{"formula": "Ca2AsH", "sg": "P4/nmm", "case": "(100) surface, 8.7 Å film", "xc": "N12", "electron affinity [eV]": 1.5}
{"formula": "ordered BaCdPBr0.25Cl0.75", "sg": "R3m", "xc": "rev-vdW-DF2", "volume [Å³ per atom]": 30}
{"formula": "PH4Br", "sg": "P4/nmm", "xc": "GW (G0W0 from r2SCAN)", "theoretical widest gap near the Fermi level [eV]": 6.279, "theoretical gap between filled and empty levels [eV]": 6.279}
{"formula": "SrCu", "sg": "R-3m", "xc": "DFT-PBEsol", "formation energy [eV per atom]": -0.1}
{"formula": "ordered In0.4Al0.6P0.6Sb0.4", "sg": "R3m", "xc": "HISS", "theoretical band gap [eV]": 0.6}
{"formula": "WCo", "sg": "R-3m", "case": "(11-20) surface, 5.4 Å film", "xc": "optB88-vdW", "magnetic moment [μB per atom]": 0.3}
{"formula": "AuAlS2", "sg": "P2/c", "xc": "r2SCAN+D4", "volume [Å³ per atom]": 19}
{"formula": "MnAl4", "case": "(110) film, about 9 Å thick ({210} on the underlying cubic axes)", "xc": "optPBE-vdW", "theoretical band gap [eV]": 0.0}
{"formula": "Pd2Ni3GeSi3", "sg": "Amm2", "xc": "DFT-r2SCAN", "reflectance at 589 nm [%]": 59.73, "refractive index at 589 nm": 2.880, "extinction coefficient at 589 nm": 3.682, "refractive index at 193 nm": 1.677, "extinction coefficient at 193 nm": 2.254}
{"formula": "AuCu2Zn", "sg": "Pmm2", "case": "(110) surface, 4.3 Å film", "xc": "vdW-DF-C09", "remark": "doubtful: it includes the strain energy of another functional's geometry", "surface energy [J/m²]": 1.7}
{"formula": "La8GeSe4S3", "sg": "R-3m", "xc": "DFT-HSE06", "bulk modulus [GPa]": 75}
{"formula": "AuAg5", "sg": "P-62m", "case": "(10-10) surface, 12.9 Å film", "xc": "DFT-HSE06", "density of states within about 0.2 eV of the Fermi level [states/eV per atom]": 0.224}
{"formula": "Ti5In2Sn", "sg": "I4/mmm", "xc": "DFT-HSE06", "density of states within about 0.4 eV of the Fermi level [states/eV per atom]": 0.665}
{"formula": "majindeite (Mg2Mo3O8)", "case": "Ge substituting for O (next to 2 Mg and 2 Mo), 1 in 16", "xc": "WC", "remark": "doubtful: the cell's symmetry or starting geometry may have kept it from a lower structure", "density of states within about 0.4 eV of the Fermi level [states/eV per atom]": 0.246}
{"formula": "MgNiO3", "sg": "Pnma", "case": "(100) surface, 10.2 Å film", "xc": "DFT-r2SCAN", "ionization energy [eV]": 6.6}
{"formula": "Zr3Ti3Ge2P", "sg": "P-62m", "case": "neutral Ti-site vacancy, 27-atom cell, from the pure elements", "xc": "SOGGA11", "remark": "doubtful: it includes the strain energy of another functional's geometry", "formation energy [eV]": 2.4}
{"formula": "Ag2HgSnSe2Te2", "sg": "Fmm2", "xc": "rev-vdW-DF2", "density of states within about 0.4 eV of the Fermi level [states/eV per atom]": 0.171}
{"formula": "Sc5N4", "sg": "R-3m", "case": "neutral Sc vacancy (site 1 of 3), 36-atom cell, N-rich", "xc": "DFT-PBEsol", "formation energy [eV]": 3.1}
{"formula": "ordered In0.25Al0.75As0.75Sb0.25", "sg": "Pm", "xc": "DFT-r2SCAN", "lattice constant a [Å]": 5.892, "lattice constant b [Å]": 4.176, "lattice constant c [Å]": 8.349}
{"formula": "SnPt2S4Se2", "sg": "P3m1", "xc": "r2SCAN+D3(BJ)", "theoretical widest gap near the Fermi level [eV]": 0.757, "theoretical gap between filled and empty levels [eV]": 0.757}
{"formula": "SrPdSb", "sg": "I41md", "case": "(100) surface, 4.5 Å film", "xc": "DFT-HSE06", "work function [eV]": 3.2}
{"formula": "Ru3RhPt2", "sg": "P3m1", "xc": "DFT-PBEsol", "bulk modulus [GPa]": 311}
{"formula": "TlHgInBr3Cl3", "sg": "P1", "xc": "DFT-r2SCAN", "volume [Å³ per atom]": 33}
{"formula": "TaFePd14", "sg": "P4/mmm", "case": "Pt substituting for Pd (site 4 of 5), 1 in 28", "xc": "DFT-r2SCAN", "density of states within about 0.4 eV of the Fermi level [states/eV per atom]": 0.888, "spin polarisation near the Fermi level [%]": -14.39, "net spin moment of the cell [μB]": 9.481, "largest spin moment on one atom [μB]": 3.603}